Calculated properties

ordered SnS<sub>1.75</sub>Se<sub>0.25</sub> (Pm, monoclinic), uniaxial strain ε = +3% along [100] / PBE+D3(BJ) / m<sub>e</sub>* 0.37 m_e
tetragonal spinel LiNbO<sub>4</sub>Zn / GLLB-SC / m<sub>e</sub>* 0.89 m_e